First-principles data

At the GGA-PBEsol level, CrP2 (P-6m2) (remark: without LO-TO splitting) shows a highest zone-center phonon frequency of 538 cm⁻¹.
At the GW (G0W0@PBEsol) level, orthorhombic antimony phosphate (No. 63) shows a calculated band gap of 5.4 eV.